{"formula": "monoclinic HfO2(-111) hydroxylated to 2.3 bridged and 2.3 terminal OH groups/nm²", "case": "surface O atom (bonded to 2 Hf, and to Ru of the adsorbate; 0.7 Å below the adsorbate-free surface's top heavy atom) beside the adsorbed product of the step O-H* + RuCp2 → O-Ru(C5H5)* + CpH, adsorbed at a surface density of 0.76 × 10¹⁴ per cm²", "xc": "r²SCAN ΔSCF on r²SCAN+rVV10 geometries", "remark": "its lab check passed, but had no case like this; the product may have lower forms", "oxygen 1s ionisation energy referred to the adsorbate-free surface's vacuum level after calibration against a single measured line [eV]": 534.82, "O 1s binding energy shift relative to the substrate peak [eV]": -0.38, "initial-state contribution to the O 1s core-level shift relative to the substrate peak [eV]": -0.24, "O 1s core-level shift from the substrate line (final-state part only) [eV]": -0.14}
{"formula": "dried amorphous SiO2, with strained, exposed Si and 1.4 free OH per nm²", "case": "surface O atom (bonded to Si, and to Si of the adsorbate; 0.9 Å below the adsorbate-free surface's top heavy atom) beside reacted SiH2(NEt2)2 (split into C4H12NSi (on O) and C4H10N (on Si)), coverage 0.69 per nm²", "xc": "HSE06 ΔSCF on r²SCAN+rVV10 geometries", "remark": "its lab check passed, but had no case like this; one small patch, and a learned potential made the glass; the surface is metastable, as it has a lower form; other products may be lower", "oxygen 1s ionisation energy referred to the adsorbate-free surface's vacuum level after calibration against a single measured line [eV]": 537.80, "O 1s binding energy shift relative to the substrate peak [eV]": -0.36}
{"formula": "hydroxyl-covered (0001) face of alpha-Al2O3 bearing 15.3 bridged OH groups per square nanometre", "case": "surface O atom (bonded to H and 2 Al; accepting an H bond from O; level with the surface's top heavy atom; one of 21 alike)", "xc": "r²SCAN ΔSCF on r²SCAN+rVV10 geometries", "O 1s XPS binding energy on the vacuum scale with single-line experimental calibration [eV]": 535.89, "O 1s binding energy shift relative to the substrate peak [eV]": 1.65, "initial-state contribution to the O 1s core-level shift relative to the substrate peak [eV]": 0.68, "O 1s core-level shift from the substrate line (final-state part only) [eV]": 0.97}
{"formula": "(2×2)-O_fcc/Ir(111) at θ_O = 0.25", "case": "O atom (bonded to H and C, and to Ir of the surface; donating an H bond to O) of intact adsorbed MeOH, adsorbed at a surface density of 0.98 × 10¹⁴ per cm²", "xc": "r²SCAN ΔSCF on r²SCAN+rVV10 geometries", "BE(O 1s) relative to the Fermi edge with single-line experimental calibration [eV]": 533.01}